{"compound": "ScZnIn2 (001) surface", "space_group": "Cmcm", "system": "5.0 Å film", "method": "PET-OMat-S (machine-learned potential)", "surface energy σ [J m⁻²]": 0.6}
{"compound": "Li2AgScBi2", "space_group": "Cm", "method": "GGA-PBEsol", "volume [Å³ per atom]": 21}
{"compound": "BaI4 (100) surface", "space_group": "P-1", "system": "17.2 Å film", "method": "optB88-vdW", "remark": "doubtful: it includes the strain energy of another functional's geometry", "surface energy σ [J m⁻²]": 0.3}
{"compound": "Mn2GeI6", "space_group": "P-31m", "system": "nanosheet, 2 layers", "method": "HSE", "remark": "not the ground state", "maximum site-projected spin moment [μB]": 4.539}
{"compound": "HfRhNiZn", "space_group": "I-4m2", "method": "r²SCAN", "a [Å]": 4.059, "lattice parameter c [Å]": 6.997}
{"compound": "Sr2Ti2AsSbOF2", "space_group": "I4mm", "system": "(100) surface, 4.0 Å film", "method": "HSE", "theoretical minimum direct band gap [eV]": 0.518}
{"compound": "SrAgBiSe3 (010) surface", "space_group": "P21/m", "system": "10.4 Å film", "method": "r²SCAN+D3(BJ)", "surface energy σ [J m⁻²]": 0.6}
{"compound": "In15PbO24", "space_group": "R-3", "method": "HSE", "theoretical maximum gap around the Fermi energy [eV]": 1.842, "theoretical energy separation between the highest filled and lowest empty states [eV]": 0.000}
{"compound": "Ti2Nb6GaB7", "space_group": "Cm", "system": "far pair", "method": "HSE", "DOS within ~0.4 eV of E_F [states/eV per atom]": 0.229}
{"compound": "perovskite RbCaH3", "system": "Y_Ca defect, 1 in 8", "method": "DSH", "remark": "doubtful: the k-mesh, or the interpolation on it, may be too coarse", "theoretical maximum gap around the Fermi energy [eV]": 4.216, "net magnetic moment of the simulation cell (spin only) [μB]": 1, "maximum site-projected spin moment [μB]": 0.254}
{"compound": "Mg2CdHg2Te5", "space_group": "C222", "method": "HSE", "average distance between Hg and its 4 nearest neighbours [Å]": 2.843}
{"compound": "ZrTi2N3", "space_group": "P-3m1", "system": "C substituting for N (site 4 of 4), 1 in 24", "method": "DFT-LDA", "DOS within ~0.4 eV of E_F [states/eV per atom]": 0.381}
{"compound": "Zr5CN4 (010) surface", "space_group": "Immm", "system": "9.1 Å film", "method": "GAM", "work function Φ [eV]": 2.4}
{"compound": "Ti7TaC4", "space_group": "R3m", "system": "neutral N interstitial, 24-atom cell", "method": "HSE", "DOS within ~0.4 eV of E_F [states/eV per atom]": 0.349}
{"compound": "Hf3RhCo2Al3 (10-10) surface", "space_group": "P-62m", "system": "5.9 Å film", "method": "HSE", "remark": "doubtful: it includes the strain energy of another functional's geometry", "surface energy σ [J m⁻²]": 2.3}
{"compound": "Ba3Ga2 (110) surface", "space_group": "C2/c", "system": "12.3 Å film", "method": "r²SCAN+SOC", "DOS within ~0.2 eV of E_F [states/eV per atom]": 0.800}
{"compound": "Ca2FeSbO6", "space_group": "P21/c", "system": "Co substituting for Fe, 1 in 4", "method": "DD-PBE0", "remark": "not the ground state", "theoretical maximum gap around the Fermi energy [eV]": 2.351, "theoretical energy separation between the highest filled and lowest empty states [eV]": 2.351, "net magnetic moment of the simulation cell (spin only) [μB]": 19, "maximum site-projected spin moment [μB]": 4.122}
{"compound": "GaBNP", "system": "In_Ga defect in a sheet, 1 in 8", "method": "HSE", "remark": "doubtful: it includes the strain energy of another functional's geometry", "substitution energy [eV]": 1.0}
{"compound": "Ti4MoAl3", "space_group": "P4/mmm", "system": "Pb_Al defect (site 2 of 3), 1 in 12", "method": "DFT-LDA", "DOS within ~0.4 eV of E_F [states/eV per atom]": 0.831}
{"compound": "BaSbO3", "space_group": "C2/m", "method": "r²SCAN", "remark": "doubtful", "hole effective mass m_h* harmonically averaged over directions [m_0]": 0.604}
{"compound": "FePd6Zn5", "space_group": "C2/m", "method": "r²SCAN+rVV10", "formation energy per atom [eV atom⁻¹]": -0.5}
{"compound": "SrAg2S2", "space_group": "I41/amd", "system": "neutral Sr vacancy, 30-atom cell", "method": "HSE", "theoretical maximum gap around the Fermi energy [eV]": 2.560, "theoretical energy separation between the highest filled and lowest empty states [eV]": 0.127}
{"compound": "Ga3NPSb", "space_group": "Imm2", "method": "r²SCAN", "DOS within ~0.2 eV of E_F [states/eV per atom]": 0.174}
{"compound": "BiGaO3", "space_group": "Pmc21", "system": "(010) surface, 11.8 Å film", "method": "HSE", "surface energy σ [J m⁻²]": 1.0}